First-principles data

Hf3Ti2Ge3 (0001) (P63/mcm) by GGA-PBEsol => work function 3.48 eV
RbPt5Ge2 (100) (Immm) by r²SCAN => work function 4.05 eV
MgPtIn (Pnma), (101) surface by r2SCAN+rVV10 => work function 3.91 eV
CrB-type HfAl (011) by GGA-PBEsol => work function 3.93 eV
Pd20Te7 (R-3), (11-23) surface by r2SCAN+rVV10 => work function 4.80 eV
Ti2Ta4Nb5 (11-2) (P-1) by r²SCAN => work function 4.64 eV
Tl5Pb (001) (Cmmm) by r²SCAN => work function 3.74 eV
ScNiZn (101) (Pnma), NM calculation by r²SCAN => work function 3.53 eV
Mn3Ni5 (Cmmm), (221) surface by r²SCAN => work function 4.70 eV
GdPt2Zn3 (11-21) (P6/mmm) by r²SCAN => work function 4.01 eV
VNi2Ir (221) (P4/mmm) by r²SCAN => work function 4.88 eV
YPd2Si (201) (Pnma) by r²SCAN => work function 3.88 eV